DFT results

PBEsol predicts that Sc3BiS6 (P21/m) has a m$_{e}$* of 1.07 m₀.

r²SCAN+D3(BJ)-ATM gives Sn$_{2}$InLa$_{6}$ (#189) a ΔH$_{f}$ of -0.6 eV/atom.

WC predicts that the (100) surface of CaCuAl (Pnma) (7.0 Å film) has a WF of 3.3 eV.

r2SCAN gives a neutral Hf-on-Co antisite in Co$_{2}$HfSc (#123) (32-atom host supercell, chemical potentials taken from the elemental phases) a formation enthalpy of 3.1 eV.